{"formula": "gaseous Hf(OMe)4(thf)", "case": "name: tetramethoxo(tetrahydrofuran)hafnium", "xc": "binary-encounter-Bethe (BEB) theory on G0W0 levels//ωB97X-D3(BJ)", "remark": "not checked against measurements", "maximum total EI cross section [Å²]": 37.7, "electron kinetic energy at the ionisation cross-section peak (E_peak) [eV]": 80}
{"formula": "NiSi", "sg": "Pnma", "case": "interstitial Ni", "xc": "DFT (r2SCAN)", "remark": "this method missed its lab check on diffusion in compounds; the path runs obliquely to this direction", "migration energy along a [eV]": 2.09, "total activation enthalpy of diffusion along [100], ΔHf + ΔHm, at stoichiometry and 300 °C [eV]": 3.43}
{"formula": "monoclinic hafnium oxide", "case": "complex of a Si-for-Hf substitution and a Ti-for-Hf substitution, charge -1, spin 1/2, about C1 symmetry, nucleus: O with 1 Ti at 2.07 Å and 3 Hf at 2.17 to 2.26 Å, 2.07 Å from the atom with the most spin", "xc": "r2SCAN on HSE06 geometries", "atomic spin population (Voronoi partitioning) [electrons]": 0.007}
{"formula": "reaction Rh(MeCp)(chd)* → Rh(cyclo[C(CH2)CHCHCHCH])(chd)* + H* on Rh(211) precovered with 7.3 CO per nm²", "case": "1.78 nm² cell, chd: 1,3-cyclohexadiene", "xc": "harmonic transition-state theory on optB88-vdW//rev-vdW-DF2", "remark": "the same calculation in rev-vdW-DF2 missed its lab check on clean surfaces' barriers; the barrier may be too high, as the path starts above the reactants' lowest state; may be too fast, as any rise to the separated fragments isn't counted", "log10 of the rate constant of the forward reaction in s⁻¹ at 200 °C": 8.0, "log10 of the rate constant of the forward reaction in s⁻¹ at 300 °C": 8.7, "log10 of the rate constant of the forward reaction in s⁻¹ at 400 °C": 9.2, "log10 of the reactive sticking probability at 300 °C, assuming no blocking by the layer": 0.0}
{"formula": "organosilicate glass (SiCOH) with one methyl group to each Si (modelled as Si22C22O33H66)", "case": "reaction Si-O + H2S → Si-SH + H-O of one molecule with one Si-O bond, at one 1.65 Å bond picked for a low product, with the attacked Si bonded to 3 O and 1 C, and the leaving O to 2 Si at an angle of 128° to the bond", "xc": "r2SCAN+rVV10", "remark": "the glass is a bond-switching model", "ZPE correction to the energy of the reactant complex (relative to the isolated molecule and pristine glass) [eV]": 0.07, "ZPE correction to the reaction energy (from the gas-phase molecule and pristine glass) [eV]": 0.13}
{"formula": "NiAl", "sg": "Pm-3m", "case": "adsorbed atomic Cl on the (110) surface, unreconstructed, with the step along [1-11], on the vicinal (5 4 -1) surface with terraces 10.5 Å wide, one Cl per 9.9 Å of step", "xc": "r2SCAN+rVV10 on rescaled PBEsol geometries", "remark": "this method missed its lab check", "step binding energy (most stable step site vs. most stable terrace site, positive if the step is favored) [eV]": 0.68, "ΔE_step per unit step length (Cl, terrace → step) [meV/Å]": -69, "log₁₀(θ_step/θ_terrace) for the most favorable step and terrace sites in the dilute Boltzmann limit at 25 °C": 11.5, "log₁₀(θ_step/θ_terrace) for the most favorable step and terrace sites in the dilute Boltzmann limit at 200 °C": 7.3, "log₁₀(θ_step/θ_terrace) for the most favorable step and terrace sites in the dilute Boltzmann limit at 400 °C": 5.1}
{"formula": "gas-phase insertion pathway from Ti(CH3)Cl3 + SiF2 to Ti(SiClF2)(CH3)Cl2", "xc": "ωB97X-D3(BJ)", "entropy of the singlet transition state relative to the separated reactants at 298 K and 1 bar [J/(mol K)]": -165.5, "ZPVE term in the enthalpy barrier for the singlet channel with respect to infinitely separated reactants [kJ/mol]": 3.7}
{"formula": "C2H6 adsorbed on fluorinated bixbyite Y2O3(111), with 3.1 bridging F per nm²", "case": "coverage 0.52 per nm², intact", "xc": "RPBE-D3//r2SCAN+rVV10", "remark": "not checked against measurements", "adsorption energy (negative if bound) [eV]": -0.43}
{"formula": "reaction Hf(CH3)Cp2* → Hf(CH3)(Cp)* + (Cp)* on Hf/N-terminated HfN(100)", "xc": "harmonic transition-state theory on optB88-vdW//rev-vdW-DF2", "remark": "the same calculation in rev-vdW-DF2 missed its lab check on barriers", "log10 of the rate constant of the forward reaction in s⁻¹ at 200 °C": 4.1, "log10 of the rate constant of the forward reaction in s⁻¹ at 300 °C": 5.8, "log10 of the rate constant of the forward reaction in s⁻¹ at 400 °C": 7.0, "lg(k_rev/s⁻¹) at 300 °C, site-normalised, unit coverages": -3.8}
{"formula": "Si(111), with one H on each top Si atom", "case": "reaction Si-H* + Ti(NMe2)4 → Si-Ti(NMe2)3* + HNMe2 (ligand exchange on a hydrogen-ended surface), 1.15 nm² cell", "xc": "r2SCAN+rVV10", "ZPE correction to E_ads (before reaction) [eV]": 0.00, "ZPE contribution to ΔE_rxn (separated products relative to separated reactants) [eV]": 0.09}
{"formula": "zb-ZnO:In with In on 8.33% of cation sites and compensating cation vacancies on 4.17%", "case": "stress-free, Zn42In4O48 SQS supercell, one configuration", "xc": "HSE06 on r2SCAN+rVV10 geometries", "remark": "not checked against measurements", "energy relative to the wurtzite-type (B4) structure [meV per formula unit]": 24.1}
{"formula": "amorphous indium-gallium oxide (1:1 In:Ga)", "case": "Ga atom (bonded to 4 O; 3.09 Å from the defect) at interstitial H (charge +1; as a hydroxyl; nearest metals In at 2.5 Å, Ga at 2.5 Å, Ga at 2.7 Å, Ga at 3.1 Å and Ga at 3.1 Å)", "xc": "DFT (r2SCAN)", "remark": "such values missed their lab check; a learned potential made the glass; includes a lasting rearrangement of the glass", "⁷¹Ga quadrupolar coupling constant C_Q [MHz]": 17.4, "electric field gradient asymmetry parameter": 0.55}